Task: estimate the rev-vdW-DF2 result for AlH(iPr-amd) adsorbed on Cu(111) (iPr-amd: N,N'-diisopropylacetamidinate) (remark: this method missed its lab check).
Answer: formation energy (against Al(s), CH4(g), NH3(g) and H2(g)) 4.33 eV

Q: What does transition-state theory on r²SCAN+rVV10 give for the reaction O-H* + Zr(NMe2)4 → O-Zr(NMe2)3* + HNMe2 (with further changes of bonds; Zr(NMe2)4 = tetrakis(dimethylamido)zirconium) on a-SiO₂ with an OH site density of 4.1 sites/nm² (cell footprint 1.45 nm², gas pressure set to 10 Pa) (remark: this method missed its lab check on sticking probabilities; an upper limit; no saddle was found; one patch of a glass that a learned potential made; the slab has a lower form)?
A: The log10 of the reaction probability per collision (250 °C) is 0.0.

Q: What does DFT-PBEsol give for an O adatom on bare GaN(101̄0) (remark: the same calculation in r2SCAN+rVV10 missed its lab check on barriers; the program warned about an electronic state)?
A: The hopping diffusion barrier in the easiest direction is 1.221 eV.

Task: estimate the DFT-HSE06 result for S-substitutional Br in freestanding ML 1T-PtS₂ (remark: such sites, shapes and spins missed their lab check).
Answer: net spin moment (charge +1) 0.0 μB, distance from the Br atom to its nearest neighbour, Pt (charge +1) 2.61 Å, Bader charge of the Br atom (charge +1) -0.17 e, net spin moment (charge 0) 1 μB, distance from the Br atom to its nearest neighbour, Pt (charge 0) 2.57 Å and Bader charge of the Br atom (charge 0) -0.24 e

Task: estimate the r²SCAN on r²SCAN+rVV10 geometries result for a surface O atom (bonded to H and 2 Al, and to Ga of the adsorbate; donating 2 H bonds to O; 0.1 Å above the adsorbate-free surface's top heavy atom) beside intact adsorbed GaEt3 on hydroxylated α-Al2O3(0001), with 15.3 bridging OH per nm² (coverage 0.73 per nm²).
Answer: Bader charge of O (ground state) -1.48 e and Bader charge of O (with the core hole, counting its charge) -0.93 e

Q: What does RPBE//rev-vdW-DF2 give for H atom transfer from adsorbed SiHOCH(CH₃)₂ to the Si-terminated C54-TiSi₂(111) surface, leaving SiOCH(CH₃)₂*?
A: The activation barrier from the adsorbed reactant is 0.71 eV.

Q: What does DFT-r2SCAN give for an In atom (bonded to 5 O; 3.73 Å from the defect) at interstitial H (charge -1; as H on metal; nearest metals Zn at 1.8 Å, In at 1.9 Å, Zn at 2.4 Å, In at 3.3 Å and Zn at 3.4 Å) in amorphous In-Ga-Zn oxide (In:Ga:Zn = 2:1:2) (remark: not checked against measurements; a learned potential made the glass; usually not the lowest form at this charge; without the cell's charged background, about 0.2 eV higher per unit of positive charge; with the core hole its sign may differ)?
A: The initial-state In 1s binding-energy shift (relative to its element's mean in the defect-free film) is -0.22 eV and the initial-state In 1s binding-energy shift (relative to the same atom without the defect) is -0.04 eV.

Q: What does r²SCAN ΔSCF on r²SCAN+rVV10 geometries give for an O atom (in CO2; bonded to C, and to In of the surface) of reacted CO2 (turned into CHO3 (with OH from the slab, on In and Zn)) on InGaZnO₄ (amorphous, 6.9 surface OH per nm²) (surface coverage 0.86 nm⁻²) (remark: not checked against measurements; one small patch, and a learned potential made the glass; the surface is metastable, as it has a lower form; other products may be lower)?
A: The core-level O 1s binding-energy shift (relative to O bonded to C in gaseous CO2) is -4.43 eV, the initial-state part of the O 1s shift (relative to O bonded to C in gaseous CO2) is -2.03 eV and the final-state (screening) part of the O 1s shift (relative to O bonded to C in gaseous CO2) is -2.40 eV.

Q: What does DFT-r2SCAN give for a Zn atom (bonded to 4 O at 1.90 to 2.04 Å) (the higher in coupling of 2 such) in a-In–Ga–Zn–O with cation ratio In:Ga:Zn = 1:3:6 (pristine structure from quench run 1) (remark: such values missed their lab check; a learned potential made the glass)?
A: The quadrupole coupling C_Q of ⁶⁷Zn is 24.6 MHz and the field-gradient asymmetry η is 0.58.

Q: What does rev-vdW-DF2 give for CH₃CH₂C(C)O adsorbed on the Mo(321) surface?
A: The net Bader charge on the adsorbate is -1.48 e, the work function change on adsorption (one adsorbate per 1.11 nm²) is -0.18 eV and the highest harmonic wavenumber of the adsorbate is 3019 cm-1.

Task: estimate the ωB97X-D3(BJ) result for the gas-phase ligand exchange Mo(CH2CHCH2)Cp(CO)2 + Zn(C2H5)2 → Mo(C2H5)Cp(CO)2 + Zn(CH2CHCH2)(C2H5).
Answer: transition-state entropy at 298 K and 1 bar (relative to the separated reactants, singlet path, step 1 of 2) -191.2 J/(mol K) and zero-point contribution to the transition-state enthalpy (relative to the separated reactants, singlet path, step 1 of 2) -0.9 kJ/mol

Q: What does PBE0-D3(BJ)/SMD//B3LYP-D4 with no outer waters give for the conversion of aqueous [Fe(H₂O)₆]²⁺ to [Fe(C₃H₄N₂)(OH)(H₂O)₄]⁺ by uptake of C₃H₃N₂⁻ and loss of H₂O (ligand, in any protonation state: imidazole) (remark: the same calculation in ωB97M-V/SMD missed its lab check; the method's mean absolute error on like measurements is 8.8 log units)?
A: The log10 of the binding constant at 25 °C is 11.8.